HSE06 ΔSCF on r2SCAN+rVV10 geometries run on hydroxylated m-HfO2(-111) with terminal and bridging OH coverages of 2.3 and 2.3 nm⁻², surface Hf atom (bonded to 6 O, and to Cl of the adsorbate; 1.5 Å below the adsorbate-free surface's top heavy atom; one of 2 alike) beside reacted SiMeCl3 (split into CH3Cl2Si (on Hf and O) and Cl (on Hf)), θ = 0.76 nm⁻² (remark: its lab check passed, but had no case like this; its calibration, in a metal, may not carry over; other products may be lower; less sure for a transition metal in a compound) finished: binding energy E_b of the hafnium 4f7/2 level with respect to the vacuum level of the surface without adsorbates (calibrated to one measured line) = 21.40 eV